[SCAN] InCu2Rh [P4/mmm]: E_f = -0.17 eV per atom
[SCAN+rVV10] Sn6As5P [Cm]: E_f = -0.01 eV per atom
[r²SCAN] ordered Ta0.5Nb0.5B2 [Pmmm], 1 + 1 superlattice: E_f = -0.72 eV per atom
[PET-OMAD-S (machine-learned potential)] HgZnCd4Se6 [Cm]: E_f = -0.51 eV per atom
[r2SCAN+D3(BJ)] TiBaF6 [Cmme]: E_f = -3.86 eV per atom
[MS2] ordered Hf0.75Ti0.25Se1.25Te0.75 [P3m1] (remark: doubtful: it includes the strain energy of another functional's geometry): E_f = -1.13 eV per atom
[SevenNet-0+D3(BJ) (machine-learned potential)] Ga2Te5 [C2/m]: E_f = -0.22 eV per atom
[LDA] Ni3Ti2 [C2/m] (remark: doubtful: it includes the strain energy of another functional's geometry): E_f = -0.39 eV per atom